- elementary step Ta(CH3O)5(NH)* → Ta(CH3OH)(CH3O)4N* on the N termination of ε-TaN(10-11): rev-vdW-DF2 r(N···H) of the scissile bond in the transition structure 1.37 angstrom, d(O–H) at the transition state for the incipient bond 1.16 angstrom, magnitude of the TS imaginary frequency with the slab atoms held fixed 1142 cm-1, q_Bader(ads) at the TS -1.48 e, zero-point energy contribution to the forward activation barrier -0.12 eV
- decomposition of (CH3)3CNH2* to (CH3)3CNH* + H* on the (110) surface of molybdenum precovered with ethylbenzene at 1.7 molecules per square nanometer, 1.75 nm² cell, PhEt: ethylbenzene: rev-vdW-DF2 (remark: the barrier may be too high, as the path starts above the reactants' lowest state; the layer rearranges into a higher form than its reference, and a lower one may exist; the search may have missed a lower arrangement of the layer) r(N···H) of the scissile bond in the transition structure 1.32 angstrom, magnitude of the TS imaginary frequency with the slab atoms held fixed 1281 cm-1, q_Bader(ads) at the TS -0.39 e, zero-point energy contribution to the forward activation barrier -0.20 eV
- cleavage of hydrogen from surface-bound CHNH, with HCN and H both staying adsorbed, on Ni2Al3(10-11) terminated by aluminum: rev-vdW-DF2 r(N···H) of the scissile bond in the transition structure 1.65 angstrom, magnitude of the TS imaginary frequency with the slab atoms held fixed 1231 cm-1, q_Bader(ads) at the TS -2.70 e, zero-point energy contribution to the forward activation barrier -0.21 eV